Computed values

[r2SCAN meta-GGA] BaS3 (P-421m), +1.5% biaxial strain in the (001) plane, other dimensions held: energy relative to the unstrained cell = 3.012 meV/atom, mean in-plane stress, positive in tension = 1.385 GPa
[PET-OMat-S (machine-learned potential)] Cs2P2SO5 (Imm2, no. 44), biaxial ε_∥ = +1%, (001) plane: energy relative to the unstrained cell = 0.476 meV/atom, mean in-plane stress, positive in tension = 0.278 GPa